Computed values

Task: estimate the HSE result for Co₄MnFe₃ (space group Im-3m) (remark: doubtful).
Answer: mixing energy relative to CoFe and CoMn in the Pm-3m structure -44.09 meV/atom

Q: What does PBEsol+SOC give for Co₄Mn₃Fe (space group Im-3m) (remark: doubtful: it includes the strain energy of another functional's geometry)?
A: The mixing energy relative to CoFe and CoMn in the Pm-3m structure is -0.595 meV/atom.